Calculated properties

At the GGA-PBEsol level, the 8-formula-unit perovskite SrTiO3 cell containing 1 La and 1 Na in place of Sr atoms (lowest arrangement found, stress-free, space group C2, pseudocubic axes a ≤ b ≤ c, single domain at 0 K and fixed strain) (remark: the same calculation in r2SCAN+rVV10 missed its lab check; a very soft mode makes the permittivity uncertain along one axis; functionals disagree over twofold along one direction; functionals disagree on whether it's polar; the cell is polar, so this may be a frozen ferroelectric's response; omits the quantum motion that keeps real SrTiO3 non-polar) shows a mean zero-frequency dielectric permittivity ε(0) of 570, a static κ along the a axis of 341, a total (electronic + ionic) dielectric constant along b of 341 and a static k value in the c direction of 1020.
According to binary-encounter-Bethe (BEB) theory on Hartree-Fock orbitals with an ωB97M-V threshold, gaseous PO2H (name: hydridodioxophosphorus) (remark: not checked against measurements) has a rate coefficient for ionization by electron impact (Maxwell–Boltzmann distribution, k_BT_e = 2 eV) of 2.7e-17 m³/s, a rate coefficient for ionization by electron impact (Maxwell–Boltzmann distribution, k_BT_e = 3 eV) of 3.8e-16 m³/s, a rate coefficient for ionization by electron impact (Maxwell–Boltzmann distribution, k_BT_e = 5 eV) of 3.8e-15 m³/s and a rate coefficient for ionization by electron impact (Maxwell–Boltzmann distribution, k_BT_e = 10 eV) of 2.7e-14 m³/s.
At the rev-vdW-DF2 level, SiBrN(CH3)2 adsorbed on Si-terminated ZrSi2(021) (axes c < a < b) (remark: this method missed its lab check) shows a formation energy relative to CH4(g), NH3(g), SiH4(g), HBr(g) and H2(g) of -0.53 eV.
At the r²SCAN level, an O atom (bonded to 1 In, 1 Ga and 1 Zn; 2.70 Å from the defect) at interstitial H (charge -1; as H on metal; nearest metals Zn at 1.7 Å, Zn at 1.7 Å, Zn at 2.4 Å, Zn at 3.1 Å and In at 3.1 Å) in a-InGaZnO (In:Ga:Zn = 1:3:2) (remark: not checked against measurements; a learned potential made the glass; usually not the lowest form at this charge; without the cell's charged background, about 0.2 eV higher per unit of positive charge; with the core hole its sign may differ) shows an initial-state ΔBE(O 1s) vs. the O mean in the defect-free film of -0.07 eV and a defect-induced initial-state shift in the O 1s binding energy of the same atom of -0.13 eV.
According to r2SCAN+rVV10, Ru_2 cluster on the clean AlN(10-10) surface (lowest form found, unreacted with the surface) (remark: this method missed its lab check) has an Eb/n relative to isolated adatoms (positive = attractive) of 0.99 eV, an E_(N−1) + E1 − EN (adsorbed clusters and isolated adatom) of 1.98 eV, an energy per metal atom referenced to the bulk phase of the metal of 2.65 eV and an average binding energy per atom of the supported cluster, free-atom reference (positive = bound) of 4.02 eV.
According to PBEsol on r2SCAN geometries, the recoil ejection of O from the surface of (101) face of low-cristobalite SiO2 carrying 4.9 F atoms per nm² (kick 25° from the outward normal at a random open azimuth to the O atom, which has 2 O-Si bonds to the surface and lies 1.42 Å below the highest atom, 1.63 nm² cell at 0 K) (remark: not checked against measurements) has an energy cost of removing a neutral oxygen atom with all atomic positions fixed of 9.66 eV.
At the r2SCAN+rVV10 level, the band of the bend of OH bonded to two Hf (the 3rd highest in wavenumber of 4 such; one mode per cell) at the reacting site after the step O-H* + SiMe3(NMe2) → O-SiMe3* + HNMe2 on hydroxylated monoclinic HfO2(-111), with 2.3 terminal OH and 2.3 bridging OH per nm² (1.3 nm² cell) (remark: such values missed their lab check in r2SCAN+rVV10; the product may have lower forms) shows a harmonic vibrational wavenumber ν̃ of 814 cm^-1 and a harmonic wavenumber with deuterium substituted for hydrogen of 613 cm^-1.
According to a collision-limit estimate on ωB97M-V//PBE0-D3(BJ), the gas-phase reaction HfMe(OMe)3 → Hf(OMe)3 + Me (remark: not checked against measurements) has a log₁₀ of the upper-bound high-pressure-limit rate coefficient in s⁻¹ at 200 °C of -16.3, a log₁₀ of the upper-bound high-pressure-limit rate coefficient in s⁻¹ at 300 °C of -10.0 and a log₁₀ of the upper-bound high-pressure-limit rate coefficient in s⁻¹ at 400 °C of -5.5.
According to rev-vdW-DF2//r2SCAN+rVV10, H/Cu(111) with 13.7 H atoms nm⁻² adsorbed on the originally clean surface (0.66 nm² cell) (remark: r2SCAN+rVV10 missed its lab check on level shifts) has a vacuum level relative to the Fermi level of 5.05 eV and a work function shift with respect to the unmodified surface of -0.01 eV.
According to r2SCAN with semicore states, a Zn atom (bonded to 4 O at 1.94 to 2.00 Å) in a-InGaZnO (In:Ga:Zn = 2:1:1) (defect-free, quenched sample 1) (remark: such values missed their lab check; a learned potential made the glass) has a ⁶⁷Zn quadrupolar coupling constant C_Q of 17.8 MHz.
At the LAK + Landauer transport level, the MoSi2(110)/TiN(111)/MoSi2(110) trilayer (C11b MoSi2, 11 atomic layers of N-terminated rock-salt TiN) (listed from the bottom up, matched at 3:7:3 surface cells, strained by up to 0.8%, each crystal's close-packed rows turned from the last one's by 19° then 19°) (remark: the same calculation in r2SCAN missed its lab check on sharp joins of pure metals; an idealized interface; sensitive to the cell, as the crystal has few channels) shows a RA product of 20.7 fΩ m², an average reflection probability R of 68.5 % and a conductance per area from the Landauer formula of 0.03312 ×10¹⁵ S/m².
At the LDA + Landauer transport level, Mn at the (210)[001] Σ5 STGB of bcc Mo (substituting for Mo, 1.13 solute atoms per nm²) (remark: the same calculation in r2SCAN missed its lab check on pure metals' clean boundaries; what a magnetic solute adds depends strongly on the functional; the functionals differ on the solute's moment; may not be converged; its magnetic state is unsure) shows a solute-induced increase in specific grain boundary resistance of -0.028 fΩ m², a RA product of 0.865 fΩ m², an average reflection probability R of 52.3 % and a conductance per area from the Landauer formula of 0.6046 ×10¹⁵ S/m².
At the transition-state theory on optB88-vdW//r2SCAN+rVV10 level, MoCl5 adsorbed on a full inhibitor layer of (dimethylamino)trimethylsilane (bound by SiMe3(NMe2) + H* → SiC3H9* + C2H7N; 3.4 per nm²) on amorphous TiO2 with 4.1 OH per nm² (1.46 nm² cell) (remark: not checked against measurements; one patch of a glass that a learned potential made; with estimated vibrations) shows a 250 °C rate constant for desorption as the intact molecule, as log10(k/s⁻¹) of 11.1, a 400 °C rate constant for desorption as the intact molecule, as log10(k/s⁻¹) of 12.3 and a 550 °C rate constant for desorption as the intact molecule, as log10(k/s⁻¹) of 13.1.
At the r2SCAN + Landauer transport level, the (41-52) TB in MoP (WC structure) (remark: this method missed its lab check on pure metals' clean boundaries) shows a RA product of 2.72 fΩ m², an average reflection probability R of 63.2 % and a conductance per area from the Landauer formula of 0.2319 ×10¹⁵ S/m².
According to ωB97M-V//r2SCAN+rVV10, SiH3Cl adsorbed on a-Al2O3 (7.2 OH/nm²) (1.11 nm² cell) (remark: not checked against measurements; includes a surface proton's move; one patch of a glass that a learned potential made; the slab has a lower form) has a molecular adsorption energy, E(surface + molecule) − E(surface) − E(molecule) of -1.10 eV.
At the ωB97M-V//r2SCAN+rVV10 level, the reaction Si-H* + SiH3(NiPr2) → Si-SiH3* + HNiPr2 (ligand exchange on a hydrogen-ended surface) on H-covered Si(100)-(2×1) at 1 ML (one H per dimer atom) (1.18 nm² cell) (remark: not checked against measurements) shows an Ea from the adsorbed state of 1.13 eV, an apparent barrier referenced to separated reactants of 0.58 eV, a ΔE‡_rev (adsorbed products) of 0.90 eV and an energetic span δE, max(Ej − Ei) with state j after state i, desorption included of 1.13 eV.